[r2SCAN molecular dynamics] bare p(2×2) buckled-dimer (100) surface of silicon modified by adding 0.8 HBr per square nanometer, recoil ejection of SiH from the surface, 8.174 eV of recoil energy imparted along the outward normal to the entire SiH moiety, attached via 3 Si–Si bonds with its Si lying 2.02 Å beneath the topmost atom, 1.18 nm² simulation cell, 0 K, single run: kinetic energy of the SiH along the normal (at 7.47 fs) = 7.11 eV, kinetic energy of the SiH along the normal (at 15.62 fs) = 4.88 eV, kinetic energy of the SiH along the normal (at 26.1 fs) = 2.56 eV, kinetic energy of the SiH along the normal (at 39.28 fs) = 1.57 eV, kinetic energy of the SiH along the normal (at 56.06 fs) = 1.01 eV, kinetic energy of the SiH along the normal (at 76.09 fs) = 0.77 eV